DFT results

KRb₃Ni₂O₄ (Amm2), (001) plane strained biaxially by +1.2%; r²SCAN; net magnetic moment μ 0.40 Bohr magnetons per atom
CoAuGa3 (P3m1); MACE-MPA-0 (machine-learned potential); c44 41.76 GPa
Zr4C3N (R-3m), -1.6% biaxial strain in the (10-10) plane; MACE-MPA-0 (machine-learned potential); average volume per atom 12.7 Å³/atom
Cs2NaBiBr6 (Fm-3m); r²SCAN; electron effective mass 0.46 m_0
InGa₂PAs₂ (Imm2), (001) plane strained biaxially by -3%, remaining dimensions unchanged; GGA-PBEsol; calculated VBM–CBM gap 0.60 eV
FeZnO₂ (C2/m), same cell size and shape as FeNiO₂; LDA (remark: doubtful); density of states within about 0.4 eV of the Fermi energy 0.627 states/eV per atom
Cu₂FeTiSe₄ (I4̄2m); r²SCAN; average volume per atom 21.9 Å³/atom
Hf₂ZrTi₂N₅ (I4/mmm); LDA; calculated VBM–CBM gap 0.00 eV
GaTaCGe (P3m1), +2% biaxial strain in the (0001) plane, other dimensions held; SevenNet-0 (machine-learned potential) (remark: doubtful: it relaxed to a cell whose proportions differ from the given one's by over 8%); E_strain 8.528 meV per atom; average in-plane stress (tensile positive) 3.822 GPa
B₈N₇P (Fmm2); PET-MAD-S 1.6 (machine-learned potential) (remark: doubtful: it includes the strain energy of another functional's geometry); formation energy -0.96 eV/atom
ScCuMn2S4 (P4/mmm), at 8 GPa; GGA-PBE; net magnetic moment μ 0.27 Bohr magnetons per atom
La₂NiSiO₆ (P1̄); SevenNet-l3i5 (machine-learned potential) (remark: without LO-TO splitting); highest-frequency Γ mode without LO–TO splitting 727 cm-1